r2SCAN+rVV10 predicts that single-layer HfS$_{2}$ stacked on polar single-layer CuBiP$_{2}$S$_{6}$ (√3×√3 on 1×1 cells, rotated by 30°, the polar layer strained to fit) (remark: not checked against measurements) has a biaxial lattice strain on CuBiP$_{2}$S$_{6}$ of 0.52 %, a magnitude of the electrostatic potential difference between the vacua on either side of a lone CuBiP$_{2}$S$_{6}$ layer on this lattice of 0.282 V and a biaxial lattice strain on HfS$_{2}$ of 0.00 %.